First-principles data

BaNiCuAl₅ (space group Imm2) was studied in r²SCAN, where its E_form equals -0.39 eV/atom.

Within r²SCAN, MgTi₃Pd₁₂ (space group P4/mmm) is found to have an E_form of -0.63 eV/atom.

CsRbZnBr4 (space group P21/m) was studied in r2SCAN+rVV10, where its E_form equals -1.66 eV/atom.

Within r²SCAN, Pb₆In₁₀S₂₁ (space group C2/m) is found to have an E_form of -0.74 eV/atom.

SrZr₅N₇ (space group Cmcm) was studied in r²SCAN, where its E_form equals -1.80 eV/atom.

Within r²SCAN, full-Heusler ScAu₂Al is found to have an E_form of -0.73 eV/atom.

Within r²SCAN, Ho₂OSeF₂ (space group P6₃/m) is found to have an E_form of -3.77 eV/atom.

Ca2PdAu3Zn4 (space group P-4m2) was studied in r²SCAN, where its E_form equals -0.56 eV/atom.

Within r2SCAN+rVV10, Rb2BaInAs2 (space group Pmc21) is found to have an E_form of -0.76 eV/atom.

Within r²SCAN, MgZn₄In (space group F-43m) is found to have an E_form of -0.01 eV/atom.

Within r²SCAN, Sr2Ni3RhAs4 (space group P-4m2) is found to have an E_form of -0.73 eV/atom.

Measurements on USb (Fm-3m) find a formation enthalpy of -138.5 kJ/mol (298.15 K, direct reaction calorimetry). uranium antimonide (USb) (space group R-3m) was studied in r2SCAN+rVV10, where its E_form equals -0.66 eV/atom.

Li₄PmHo₃Se₈ (space group R-3m) was studied in r²SCAN, where its E_form equals -1.95 eV/atom.

MnCrF₅ (space group C2/c) was studied in r2SCAN+U, where its E_form equals -2.99 eV/atom.

Within r2SCAN+U+rVV10, VOI₂ (space group Immm) is found to have an E_form of -1.16 eV/atom.

T2-phase Ta₅GeB₂ was studied in r²SCAN, where its E_form equals -0.66 eV/atom.